Calculated properties

r²SCAN+U gives As2Co2O8Sr (No. 2) a largest magnetic moment from the spin density integrated over an atomic sphere of 2.58 μB.
r2SCAN meta-GGA gives Pa2Fe2Ge2C (C2/m) a Fe spin moment magnitude (with SOC) of 1.32 μB.
r2SCAN meta-GGA predicts that Mg2Ni3Si (R-3m) has a Ni 3d PDOS at EF (states/eV/Ni atom) of 0.46 and a Si 3p PDOS at EF (states/eV/Si atom) of 0.37.
r2SCAN meta-GGA gives intermetallic TiNb5 (No. 65) a Ti 3d electron count per atom (filled states) of 2.7, an occupied Ti 3d band center relative to the Fermi level of -1.22 eV, a Nb 4d electron count per atom (filled states) of 4.3 and an occupied Nb 4d band center relative to the Fermi level of -1.65 eV.
r2SCAN meta-GGA gives Er12Re5C15 (erbium rhenium carbide) (No. 189) a cell volume per atom of 15 Å³/atom.
r²SCAN+rVV10 gives KCuMgSe2 (potassium copper magnesium selenide) (No. 13) an enthalpy of formation of -1.1 eV atom⁻¹.
r²SCAN+rVV10 gives Cs2La2CeSe6 (C2/m) a modulus of rigidity of 15.1 GPa, an E of 38.5 GPa, a negative ratio of transverse to axial strain of 0.27, a density ρ of 4.64 g/cc, an inverse volume compressibility of 27.8 GPa and a universal anisotropy of 0.86.
r2SCAN meta-GGA gives Li5SbS4Cl2 (Amm2) a bandgap (r2SCAN, SOC not included) of 2.56 eV.
r2SCAN meta-GGA predicts that Ti2VS4 (C2/m) has a compression modulus of 81 GPa.
r2SCAN meta-GGA gives Mg3ReH7 (P63/mmc) an in-plane electron effective mass m*ab of 1.0 mₑ and a conduction-band effective mass along c of 1.2 mₑ.
r2SCAN meta-GGA gives Y6Ni2Te (Immm) a hyperbolic bandwidth of 0.00 eV and an interband ε2 averaged over 800–2500 nm of 37.
r2SCAN meta-GGA predicts that La2Cu4AlGe3 (lanthanum copper aluminum germanide) (No. 115) has a modulus of rigidity of 57.8 GPa, an E of 145 GPa, a negative ratio of transverse to axial strain of 0.26, a density ρ of 7.14 g/cc, an inverse volume compressibility of 100 GPa and a universal anisotropy of 0.43.